crystal  space group  system  method  remark  result
MoOCl4 on hydroxylated monoclinic HfO2(-111) with 2.3 terminal and 2.3 bridging OH per nm²  -  intact molecule, surface coverage 0.76 nm^-2  r2SCAN+rVV10  partly dissociated, with a bond stretched by over 18%; a bond of the surface opens  E_def(surface) 2.85 eV; adsorbate preparation energy 2.61 eV; interaction energy of the deformed adsorbate and surface -8.05 eV; nonlocal dispersion component of E_ads -0.63 eV; change in zero-point energy upon adsorption 0.03 eV; highest harmonic wavenumber of the adsorbate 1007 1/cm
gas-phase formation of GeCl3OCHO and HCl from GeCl4 and HCOOH by protonolysis  -  -  transition-state theory with Eckart tunneling on r2SCAN-D4//ωB97X-D3(BJ)  the same calculation in ωB97M-V missed its lab check on rates  log₁₀ of the second-order rate constant (cm³ molecule⁻¹ s⁻¹) in the infinite-pressure limit at 100 °C -22.7; log₁₀ of the second-order rate constant (cm³ molecule⁻¹ s⁻¹) in the infinite-pressure limit at 200 °C -21.0; log₁₀ of the second-order rate constant (cm³ molecule⁻¹ s⁻¹) in the infinite-pressure limit at 300 °C -19.8; log₁₀ of the second-order rate constant (cm³ molecule⁻¹ s⁻¹) in the infinite-pressure limit at 400 °C -18.9
3-layer stack of H-MoTe2 in AbA BcB CaC stacking  -  stacking written from the bottom layer up, anion sites capitalized  optB86b-vdW  not checked against measurements  fixed lattice constant (a = a_monolayer) 3.518 Å; interlayer binding energy per interface 24.83 meV/Å^2; electrostatic potential difference (vacuum above minus vacuum below) -113.5 mV; vertical 2D polarization (up is positive) -1.005 pC/m
clean Ru(0001)  -  reaction thiophene → C4H4S* (with its ring open), 1.01 nm² slab cell, gas phase at 10 Pa  transition-state theory on rev-vdW-DF2//r2SCAN+rVV10  this method missed its lab check on sticking probabilities  log10 of the net turnover frequency in s⁻¹ at 150 °C, neglecting competing reactions 4.4; log10 of the net turnover frequency in s⁻¹ at 250 °C, neglecting competing reactions 4.4; log10 of the net turnover frequency in s⁻¹ at 350 °C, neglecting competing reactions 4.4; log10 of the net turnover frequency in s⁻¹ at 450 °C, neglecting competing reactions 4.3
normal Si-Si linkage near the interface of Si-lattice-matched strained Si0.75Ge0.25(001) with SiO2  -  1.6 Å into the Si0.75Ge0.25 from interface 1, total charge 0, reaction: Si-Si + HCl → Si-Cl + H-Si  RPBE  one path at one site in one model; more than one step, with one saddle converged; not checked against measurements  Ea,fwd 1.37 eV; energy of the transition state relative to the final state 0.78 eV
Co substituting for Si at the Σ3 (112)[1-10] symmetric tilt grain boundary in fluorite CoSi2  -  2.89 solute atoms per nm²  DFT-LDA  the functionals differ on the solute's moment  Co dopant magnetic moment 0.00 μB
the gas-phase dissociative electron attachment e⁻ + TiCl4(NMe3) → TiCl4⁻ + NMe3  -  -  PBE0-D3(BJ)//ωB97X-D3(BJ)  not checked against measurements  thermochemical threshold at 0 K -2.13 eV
amorphous In-Ga-Zn oxide (In:Ga:Zn = 1:1:4)  -  Ga atom (bonded to 4 O; 3.99 Å from the defect) at an O vacancy holding one H (charge -1; as H on metal; the missing O was bonded to 1 Ga and 2 Zn; nearest metals Ga at 1.9 Å, Zn at 2.0 Å, Zn at 2.5 Å, Zn at 3.5 Å and Zn at 3.6 Å)  r²SCAN  such values missed their lab check; a learned potential made the glass; metals trap two of the electrons, and in HSE06 such forms are almost never as stable as charge +1; includes a lasting rearrangement of the glass  NQCC C_Q for Ga-71 10.0 MHz; asymmetry parameter η of the electric field gradient tensor 0.45
dissociation of HNiPr2 into (CH3)2CHNHCH(CH2)CH3 and H in the gas phase  -  parent molecule: diisopropylamine  PBE0-D3(BJ)//ωB97X-D3(BJ)  not checked against measurements  bond dissociation energy at 0 K 4.15 eV
gas-phase dissociative electron attachment e⁻ + SiF2(OMe) → SiF2⁻ + OCH3  -  -  r2SCAN-D4//ωB97X-D3(BJ)  not checked against measurements  thermochemical threshold at 0 K 2.47 eV
InAs  F-43m  slip by 1/2[1-10] on (111), in the shuffle set, under 3% tensile strain along the plane's normal, counting the work against that constant stress  LDA on r2SCAN geometries  not checked against measurements  γ_usf, relaxed parallel as well as perpendicular to the slip plane 738 mJ/m²
a-Ga-Zn-O (cation ratio Ga:Zn = 5:1)  -  O atom (bonded to 2 Ga and 1 Zn at 1.81 to 1.97 Å), defect-free, melt-quenched sample 2  r2SCAN with semicore states  such values missed their lab check; a learned potential made the glass  ¹⁷O quadrupolar coupling constant C_Q 5.19 MHz
wurtzite GaN  P63mc  O on N's site next to interstitial F, charge 0, atom: F with 5 Ga at 1.89 to 2.42 Å, 1 O at 2.22 Å and 4 N at 2.38 to 2.45 Å, part of the defect  r²SCAN  -  ground-state Bader charge of F -0.83 e
zinc-blende AlP  F-43m  H on P's site, neutral, H relaxed off the site, like an interstitial beside a vacancy  r²SCAN  -  distance of the hydrogen atom from its nominal lattice position 1.34 Å
initially clean Cu(111) after adsorption of 6.1 S atoms per nm²  -  A = 0.66 nm² per surface cell  r2SCAN+rVV10  -  ⟨Q_Bader⟩ for added S bound to 3 Cu at an fcc site -0.57 e; average distance between an added S atom in an fcc hollow and its 3 bonded Cu neighbors 2.195 Å
Cl on As's site in free-standing monolayer arsenene (buckled honeycomb)  -  -  dielectric-dependent range-separated hybrid r2SCAN  the same atoms are lower as another defect; such values missed their lab check  acceptor ionization energy (−1/0) 2.17 eV; charge-state transition level (−1/0) under the CBM 0.92 eV; charge-state transition energy E(0/-1) on the absolute vacuum scale -4.13 eV